Formula  Symmetry  Method  Bulk modulus K [GPa]
rhombohedral Ta-W compound TaW6  R-3m, #166  MACE-MPA-0 (machine-learned potential)  356
rhombohedral Al6TeO12  R-3, #148  SevenNet-l3i5 (machine-learned potential)  199
tetragonal Ca-Zn-Al compound CaZn2Al2  P4/mmm, #123  DFT (PBEsol)  68
triclinic NaGaP2Se3S3  P1, #1  rVV10  26
La2SrSnO6  R-3  DFT (r2SCAN)  94
D022 TaPt3  I4/mmm  hybrid DFT (HSE06)  293
monoclinic K4SnPbSe2Te2  Pm, #6  PET-OMat-S+D3(BJ) (machine-learned potential)  15
orthorhombic Sc2Ni2Si (scandium nickel silicide)  Immm, #71  DFT (PBEsol)  132